Computed values

| Formula | Functional | Remark | Shortest adatom–Mo bond length at the saddle point of the hop with the lowest activation energy [angstrom] | Adatom z coordinate at the saddle point of the easiest hop, with the clean surface's topmost atom at z = 0 [angstrom] | QTAIM (Bader) charge at the saddle point of the lowest-barrier hop [e] | Absolute value of the Hirshfeld-projected spin moment on the adatom, easiest-hop TS [μ_B] |
|---|---|---|---|---|---|---|
| single Mo adatom on Mo(110) with a 3:1 Mo:Pt mixed surface layer | r2SCAN+rVV10 | the added element's arrangement is assumed | 2.20 | 1.78 | 0.20 | 0.00 |